DFT results

| formula | system | functional | remark | lower bound on log₁₀(r_TiN(100)/r_SiO2) at 150 °C | lower bound on log₁₀(r_TiN(100)/r_SiO2) at 250 °C | lower bound on log₁₀(r_TiN(100)/r_SiO2) at 350 °C | upper limit of log10 of the uptake rate on TiN(100) over that on SiO2 at 150 °C | upper limit of log10 of the uptake rate on TiN(100) over that on SiO2 at 250 °C | upper limit of log10 of the uptake rate on TiN(100) over that on SiO2 at 350 °C |
|---|---|---|---|---|---|---|---|---|---|
| bare TiN(100) versus amorphous SiO2 with 4.1 OH per nm² | initial uptake of methoxo(methyl)bis(methylcyclopentadienyl)hafnium with no inhibitor, P_prec = 10 Pa | transition-state theory on r2SCAN+rVV10 (no better than guessing on published processes) | this method missed its lab check on sticking probabilities; first steps on ideal surfaces, not a film's selectivity; one patch of a glass that a learned potential made; the limits are for a further step that takes 1 s or no time; the reference surface relaxed to a lower form; the slab has a lower form; this approach missed its lab check on selectivity; uptake on TiN(100) may be too high | -1.7 | -4.6 | -6.1 | -0.1 | -0.5 | -0.5 |